With HSE06 ΔSCF on r²SCAN+rVV10 geometries, we obtain for a Zr atom (in Cl3Zr; bonded to 3 Cl, and to 3 O of the surface) of reacted ZrCl4 (split into Cl3Zr (on O) and Cl (with no bond to the surface)) on Si(111) slab with every first-layer Si terminated by a single OH (adsorbate coverage of 0.87 per nm²) (remark: its lab check passed, but had no case like this; an idealized termination; its calibration, in a metal, may not carry over; other products may be lower; less sure, as electrons probably drifted into a level that the hole pulls down; less sure for a transition metal in a compound) a Zr 3d5/2 core-level binding energy (CLBE, from the surface's pre-adsorption vacuum level, aligned to one measured peak) of 187.04 eV. With r²SCAN molecular dynamics, we obtain for a recoiling Al atom in aluminum oxide (corundum structure, PKA coordinated by 6 O, 190-atom supercell, T = 0 K, recoil direction about 3° from [0001] and 46° from the direction to a bonded neighbor, impact parameter 0.1 Å with the Al atom 2.6 Å ahead, single trajectory at a PKA energy of 42.8 eV) (remark: an atom ends near the limit at which its site counts as vacant) a final N_vac(Al) of 1 and a final N_vac(O) of 0.00. Calculations on the reaction Mo(CH3NCH2)* → Mo* + CH3NCH2* on Mo/Si-terminated tetragonal MoSi2(110) with rev-vdW-DF2 (remark: the saddle has no imaginary mode on a rigid slab) yield a Mo-C bond length in the transition state (breaking bond) of 3.08 Å, a total net Bader charge of the adsorbed species in the TS geometry of -1.42 e and a zero-point energy contribution to the forward activation barrier of -0.01 eV. Calculations on substitutional Ga on the In site next to substitutional C on the O site in bixbyite indium(III) oxide (charge +2, C1 symmetry, atom: the defect's C, with 2 O and 1 Ga as neighbours) with r²SCAN yield a largest eigenvalue of the on-site force-constant matrix (all other atoms held fixed) of 63.4 eV/Å², an on-site force constant along the intermediate principal axis (all other atoms fixed) of 59.5 eV/Å² and an on-site force constant along the softest direction (all other atoms fixed) of 8.92 eV/Å². Calculations on interstitial H in amorphous Ga-Sn oxide (Ga:Sn = 1:1) with r²SCAN (remark: a learned potential made the glass; not checked against measurements; the RPA puts such levels lower in energy) yield a width (standard deviation) of the distribution of (+1/-1) transition levels over sites (charge -1 limited to the hydride form) of 0.22 eV. Calculations on the gas-phase reaction Nb(CH₃)₃Cl₂ + N₂H₄ → Nb(NH₂NH)(CH₃)₂Cl₂ + CH₄ with transition-state theory with Eckart tunneling on PW6B95-D3(BJ)//ωB97X-D3(BJ) (remark: the same calculation in ωB97M-V missed its lab check on rates) yield a log10(k_∞/cm³ molecule⁻¹ s⁻¹) at 100 °C of -17.6, a log10(k_∞/cm³ molecule⁻¹ s⁻¹) at 200 °C of -17.2, a log10(k_∞/cm³ molecule⁻¹ s⁻¹) at 300 °C of -16.9 and a log10(k_∞/cm³ molecule⁻¹ s⁻¹) at 400 °C of -16.6. With r²SCAN with HSE06 band edges, we obtain for P on O's site in MgZnO2 (space group Pmc21) (an ordered alloy, on the 2a site with 2 Mg + 2 Zn neighbours at a mean 1.98 Å, in the growth that favours it most, with chemical potentials relative to the elements of -1.41 eV for P and -3.28 eV for O) (remark: an unsure finite-size correction; the host itself is unstable; the chemical potentials are unsure; not checked against measurements) an energy of formation for net charge +7 with the electron chemical potential at the VBM of -4.68 eV. With r²SCAN+rVV10, we obtain for an isolated slab with 8 metal-atom layers built from bulk P21/c HfO₂ in the (1̄01) orientation (3 NH₃ adsorbed on each surface per 35 Å² cell) (remark: not checked against measurements; some molecules are loosely bound and turn easily; sensitive to the arrangement of H) an abs(E_vac(top face) − E_vac(bottom face)) of 0.01 eV and a shift in bulk-based ionization potential from the bare-slab value (averaged over both surfaces) of -2.32 eV. Calculations on the aqueous cleavage of the Si-O bond of Si(C6H5)(OH)2-OSiH3 (a cluster model of a low-k film or a silane's monolayer) by water (3 further explicit waters, in pure water, associative path) with ωB97M-V/SMD//B3LYP-D4 (remark: this method missed its lab check) yield an electronic part (gas phase) of the Gibbs activation barrier at 25 °C of 46.5 kJ/mol, an implicit solvation contribution to the free energy barrier at 25 °C of -11.8 kJ/mol, a ΔZPE term of the free-energy barrier ΔG‡ at 25 °C of 1.0 kJ/mol, a thermal enthalpy term in the activation free energy at 25 °C of -4.4 kJ/mol and an entropy term (-TΔS) of the free energy barrier at 25 °C of 56.1 kJ/mol. Calculations on a Ga atom (bonded to 4 O; 3.36 Å from the defect) at interstitial H (charge -1; as H on metal; nearest metals Ga at 1.6 Å, Ga at 1.9 Å, Zn at 3.1 Å, In at 3.1 Å and Ga at 3.4 Å) in amorphous In-Ga-Zn oxide (In:Ga:Zn = 2:1:2) with LAK on r²SCAN geometries (remark: such values missed their lab check; a learned potential made the glass; usually not the lowest form at this charge; includes a lasting rearrangement of the glass) yield a C_Q(⁷¹Ga) of -19.1 MHz. With r²SCAN+rVV10//rev-vdW-DF2, we obtain for the reaction Ir(CH2CHCH2)3* → Ir(CH2CHCH2)2(CH2CHCH)* + H* on Ir(111) precovered with 5.6 CO per nm² (1.61 nm² cell) (remark: the same calculation in rev-vdW-DF2 missed its lab check on clean surfaces' barriers; the barrier may be too high, as the path starts above the reactants' lowest state) a barrier height from the adsorbed reactant to the transition state of 0.70 eV. Calculations on a shorted capacitor of wurtzite Al0.86Sc0.14N (0001) between WSi2(110) electrodes (8 cation planes thick, ordered alloy with zigzag chains of the rarer cation, tetragonal WSi2 strained to fit the film, abrupt single-domain model) with PBEsol on r²SCAN+rVV10 geometries (remark: the same calculation in HSE06 missed its lab check; the electrode is strained by up to 7.7%; an electrode reconstructed) yield an electron SBH at the interface on the tail side of the polarization vector of 1.38 eV, an electron barrier Φ_e at the interface with positive bound polarization charge of 1.77 eV, a hole SBH at the interface on the tail side of the polarization vector of 2.13 eV and a Φ_p (P pointing toward the interface) of 1.73 eV. Calculations on the reaction Rh(EtCp)(cod)* → Rh(cyclo[CCH2CH2CHCHCH2CH2CH])(EtCp)* + H* on Rh(211) precovered with 7.9 NH per nm² (1.78 nm² cell, cod: 1,5-cyclooctadiene) with r²SCAN+rVV10//rev-vdW-DF2 (remark: the same calculation in rev-vdW-DF2 missed its lab check on clean surfaces' barriers; any barrier to entering the layer is left out; the slab's lower magnetic state isn't used) yield a transition-state energy relative to the gas-phase reactant of -0.66 eV. Calculations on an added oxygen atom in amorphous W₂C (single cell, highest saddle point on the lowest-barrier percolation path, W neighbors at 1.91, 1.93 and 1.96 Å, no ZPE correction) with RPBE on rescaled r²SCAN geometries (remark: not checked against measurements; a most stable site has a host atom moved to another place, and a lower one may have been missed; for H in metallic glasses such barriers are mostly above the measured ones; a learned potential made the glass) yield an activation barrier for diffusion of 3.37 eV. Calculations on the etch step Cl2(g) → 2 Cl (near the surface, with no covalent bond to it), with none of the surface's bonds parted (the first reaction of Cl2 near the C-C dimer bond of (*C)2(*CH)CH) on C(100)-(2×1):H diamond, singly H-terminated dimer atoms (1.01 nm^2 surface supercell) with r²SCAN+rVV10 yield a ZPE contribution to the adsorption energy of the unreacted adsorbed state of 0.01 eV. Calculations on Co on Hf's site in HfSiO4 (space group I41/amd) (net spin 6 μB at charge +1 and 5 μB at charge 0) with HSE06 (remark: the same atoms are lower as another defect; the spin is unsure) yield a mass-weighted lattice relaxation ΔQ between the +1 and 0 charge states of 2.89 amu^½ Å and a maximum atomic displacement between charge states +1 and 0 of 0.21 Å.